orthorhombic Si2Se (Cmcm) | r²SCAN | net moment 0.00 μB per atom
Cu2CdGeTe2Se2 (Fmm2), (113) surface | r2SCAN+rVV10 | surface energy 0.52 J/m²
orthorhombic La3AsS2 (Immm) | r²SCAN | density 5.69 g/cm³ | energy above competing phases -2 meV/atom | states at Fermi level 0.44 per eV per atom
rhombohedral ZnInPS (R3m) | derived from AMSET without the carriers' screening of phonons (r2SCAN's bands fitted to HSE06's, with spin-orbit coupling), and from the phonons' Boltzmann equation (r2SCAN) | peak figure of merit with electrons at 600 K for the lattice scaled from 300 K 0.0483
BaTa2O6 (Pbam) | HSE | energy of formation -3.12 eV per atom
PbTa3S6 (P63/mcm) | r2SCAN+rVV10 | energy of formation -1.19 eV per atom
orthorhombic Sm3GaS6 (samarium gallium sulfide) (Cmc21) | r²SCAN | volume 24.1 Å³ per atom
monoclinic Cu2CoSiO5 (C2/m) | r2SCANh | energy of formation -1.68 eV per atom
orthorhombic ZrGeTe4 (Cmc21), temperature: 600, bands: hse06, carriers: holes, doping: 19 | strained cells' levels (r2SCAN, without spin-orbit coupling) | holes' deformation potential 1.6 eV
orthorhombic Ca2HfO4 (calcium hafnium oxide) (Pbam) | r²SCAN | shear modulus 76 GPa | Young's modulus 192 GPa
tetragonal AgIn2PSe2 (I-4m2) | G0W0 from r2SCAN, with spin-orbit coupling where it matters, averaged at 300 K, over all directions | mean electron mass by G0W0 0.0889 mₑ
cubic Zr3Hg intermetallic (Pm-3n), (321) face | r²SCAN | surface energy 1.90 J/m²
cubic Th3In intermetallic (Pm-3m), (100) face | r2SCAN+rVV10 | surface energy 1.42 J/m²
triclinic Zr3V4Fe2 intermetallic (P-1) | r²SCAN | largest atomic moment 2.33 μB | magnetisation 0.02 T | size of the spin polarisation at Fermi level 33 %
triclinic Te3SeO8 (P-1), wavelength: 532 | HSE | refractive index at 532 nm on HSE06's bands 2.20 | birefringence at 532 nm on HSE06's bands 0.077
rhombohedral Ca4IrO6 (calcium iridium oxide) (R-3c) | r²SCAN | density 5.32 g/cm³ | energy above competing phases 30 meV/atom | cohesive energy 5.55 eV/atom | states at Fermi level 0.07 per eV per atom